Crystal & Space group & System & Method & Remark & Result \\
\hline
HfSn2Se6 & R-3 & +1.2% uniaxial strain along [11-20] & vdW-DF-cx & - & theoretical band gap 0.00 eV \\
YGaN2 & P-4m2, No. 115 & uniaxially strained by -0.5% along [100] & DFT (PBEsol) & - & volume per atom 14.4 A^3/atom \\
YTlGeBr6 & P312, No. 149 & - & r²SCAN+SOC & - & formation energy -1.47 eV atom⁻¹ \\
Mg2Zn3Se4Te & Imm2, No. 44 & - & HSE06 hybrid DFT & - & theoretical band gap 2.24 eV \\
In6Bi3Te2Se & C2/m & - & HSE06 hybrid DFT & - & theoretical band gap 0.00 eV \\
MoPt2-type WPt2 & - & 12 GPa & HSE06 hybrid DFT & - & theoretical band gap 0.00 eV \\
Al2WO6 & P-31m, No. 162 & - & HSE06 hybrid DFT & - & theoretical band gap 3.80 eV \\
TaNb3C2N2 & P3m1, No. 156 & - & DFT (PBEsol) & - & D(E) averaged from about 0.2 eV below to about 0.2 eV above EF 0.500 states/eV per atom; modulus of rigidity (Hill average) 181.5 GPa; modulus of elasticity (Hill average) 456.6 GPa; elastic stiffness coefficient c11 559.5 GPa; elastic stiffness coefficient c12 201.4 GPa; elastic stiffness coefficient c13 129.1 GPa \\
HfGe5N8 & I-4 & - & r2SCAN meta-GGA & - & relative permittivity εr (electronic contribution, averaged over directions) 5.672; static refractive index n(0) averaged over directions 2.382 \\
MgZn2O3 & I-4m2 & -1% biaxial strain in the (001) plane & rigid-ion Morse (force field) & - & strain energy 0.571 meV per atom; average in-plane stress (tensile positive) -0.795 GPa \\
chalcopyrite BeGeN2 & - & - & r2SCAN meta-GGA & - & electron effective mass 0.37 m_e \\
beta-SeO2 & Pmc21 & +1.6% biaxial strain in the (001) plane & PBE0 & - & theoretical band gap 5.75 eV \\
SrPbSO6 & P312, No. 149 & - & DFT (PBEsol) & - & lowest Γ-point phonon frequency excluding acoustic modes (imaginary reported as negative) 65.98 cm^-1; relative permittivity εr (electronic contribution, averaged over directions) 4.299; static refractive index n(0) averaged over directions 2.074; optical birefringence (extraordinary minus ordinary) -0.419 \\
ZrFe2Si2 & I4/mmm, No. 139 & - & SevenNet-l3i5 (machine-learned potential) & - & volume per atom 13.8 A^3/atom \\
Ga4Al & C2/m, No. 12 & - & PET-MAD-S 1.6 (machine-learned potential) & - & volume per atom 17.1 A^3/atom \\
RbMgZnBO3Br2 & R3, No. 146 & - & SevenNet-l3i5 (machine-learned potential) & - & volume per atom 24.8 A^3/atom \\
K2Cs2SSe & P4mm, No. 99 & - & AK13 & doubtful & electron effective mass 0.78 m_e \\
InGaAsSb & Pmm2, No. 25 & - & DFT (PBEsol) & - & volume per atom 28.3 A^3/atom \\
MgAcSiBr & R-3m, No. 166 & at the lattice parameters of MgAcGeBr & rVV10 & - & lowest Γ-point phonon frequency excluding acoustic modes (imaginary reported as negative) 35.98 cm^-1 \\
Pd3WS3Se2 & Cm, No. 8 & - & r²SCAN+D3(BJ)+SOC & - & formation energy -0.14 eV atom⁻¹ \\
carbon & Fd-3m, No. 227 & uniaxially strained by -2.4% along [111] & r2SCAN meta-GGA & - & strain energy 13.40 meV per atom; uniaxial stress (tension positive) -31.71 GPa \\
TiMo2Zr6N3 & C2/m, No. 12 & - & N12 & - & D(E) averaged from about 0.4 eV below to about 0.4 eV above EF 0.692 states/eV per atom \\
HfTiV4 & F-43m & - & HISS+SOC & - & D(E) averaged from about 0.2 eV below to about 0.2 eV above EF 1.648 states/eV per atom \\
Rb2LaBiTe2S2 & P2/m, No. 10 & - & vdW-DF3-opt1 & - & volume per atom 34.3 A^3/atom \\
Li4SrSb2 & R-3m & - & DFT-LDA & - & electron effective mass 0.35 m_e \\
LaZn2P2 & I4/mmm, No. 139 & - & r2SCAN meta-GGA & without LO-TO splitting & highest phonon wavenumber at q = 0 (without LO–TO splitting) 284 cm^-1 \\
Cd3Zn4Se7 & R3, No. 146 & - & Stillinger-Weber (force field) & without LO-TO splitting & highest phonon wavenumber at q = 0 (without LO–TO splitting) 322 cm^-1 \\
BeCdSi2P4 & I-4 & - & DFT (PBEsol) & - & volume per atom 18.6 A^3/atom \\
K2NiF4-type Rb2MgF4 & - & uniaxially strained by +1% along [100] & MACE-MPA-0 (machine-learned potential) & - & lowest Γ-point phonon frequency excluding acoustic modes (imaginary reported as negative) 75.04 cm^-1 \\
Al4N2PSb & Pm & +0.5% uniaxial strain along [001] & DFT (PBEsol) & doubtful & room-temperature resistivity 112.9 uOhm cm \\
GaAl2As3 & C222, No. 21 & - & r2SCAN meta-GGA & without LO-TO splitting & highest phonon wavenumber at q = 0 (without LO–TO splitting) 386 cm^-1 \\
IrRh2Al4 & Cmmm, No. 65 & - & mBEEF & - & formation energy -1.05 eV atom⁻¹ \\